[r2SCAN + T-matrix and Boltzmann transport] 3C-SiC in F-43m, interstitial Zn, charge +2, no free-carrier scattering (remark: this method missed its lab check on dopants that give free carriers; the defect's scattering is probably a little low; may not be converged in the phonon mesh): phononic thermal conductivity at 300 K with 1 × 10¹⁷ defects per cubic centimeter = 502 W m⁻¹ K⁻¹, κ_lat(300 K) at a defect concentration of 1×10¹⁸ cm⁻³ = 482 W m⁻¹ K⁻¹, κ_lat(300 K) at a defect concentration of 1×10¹⁹ cm⁻³ = 387 W m⁻¹ K⁻¹, lattice thermal conductivity (LTC) with 1 × 10^20 defects/cm^3 at T = 300 K = 209 W m⁻¹ K⁻¹